Calculated properties

In₄Ga₂Al₂SbAs₇ (Amm2) | DFT-PBEsol | energy of mixing from In2GaAlSb4 and In2GaAlAs4 in the Pmm2 structure 5.564 meV/atom